Computed values

r2SCAN+rVV10 run on C8H10F3N3O3 [P-1] finished: B/G ratio = 2.88, longitudinal elastic wave velocity (vl) = 3.46 km s⁻¹, shear wave velocity = 1.69 km s⁻¹, average sound velocity = 1.90 km s⁻¹, θ_Debye = 267 K, κph,min = 0.85 W/(m K)